Crystal, Case, Theory, Surface energy γ [J m-2]
NiAs-type AlAs, (21-30) facet, r²SCAN, 0.59